DFT results

optB86b-vdW predicts that the neutral Ti self-interstitial in trigonal N₂OTi₆ [P-31m] (supercell size: 27 atoms, reference: pure elements) (remark: doubtful: it includes the strain energy of another functional's geometry) has a formation energy E_f of 4.8 eV.
DFT-HSE06 gives tetragonal Fe₂PdTi₃ [P4/mmm] (remark: doubtful: it includes the strain energy of another functional's geometry) an E_f of -0.2 eV per atom.
DFT-PBEsol gives the (110) orthorhombic Ge₂PdPt₃ surface [Pmc2₁] (d_slab = 9.9 Å) a vacuum work function of 4.9 eV.
r²SCAN+D3(BJ)-ATM gives monoclinic Mo₃Se₇TeV [Cm] an E_f of -0.7 eV per atom.
DFT-PBEsol gives N on the B site in monoclinic BCo₂Ni [C2] (1/8 substitution) a lattice parameter a of 11.79 Å, a unit cell dimension b of 4.131 Å, a lattice parameter c of 8.422 Å, a mean distance between the dopant and its 9 nearest neighbours of 2.197 Å and a relative change in mean atomic volume of 0.274 %.
DFT-HSE06 predicts that the (11-20) rhombohedral ordered PbS₀.₂Te₀.₈ surface [R-3m] (d_slab = 6.7 Å) has a calculated minimum direct energy gap of 0.437 eV.
DFT (LDA) gives tetragonal C₂CoSc [P4/nmm] (remark: doubtful: it includes the strain energy of another functional's geometry) an E_f of -0.5 eV per atom.
EAM (force field) gives the (100) orthorhombic Au₅Cu surface [Cmmm] (d_slab = 9.8 Å) a surface energy per unit area of 1.3 J m⁻².
DFT-PBEsol gives tetragonal FeGeY [I4/mmm] a lattice parameter a of 4.007 Å and a lattice parameter c of 13.31 Å.
DFT (LDA) gives the (010) surface of YScIn2N4 [P21/m] (8.3 Å film) an E_vac − E_CBM of 4.3 eV.
HISS predicts that a neutral Sr vacancy (4-fold site) in orthorhombic Ag₂InSr₅ [Fmmm] (periodic cell with 32 atoms) has a density of states within about 0.4 eV of the Fermi energy of 0.587 states/eV per atom.
SCAN gives Ga2Al2BP5 [Cm] a direction-averaged hole mass m_h (harmonic mean) of 0.290 m_e and a median energy of optical excitations of 5.123 eV.